Calculations on silica (space group P1, #1) with DFT (PBE) yield an energy difference ΔE with respect to the C2 phase of 0.010 meV per atom.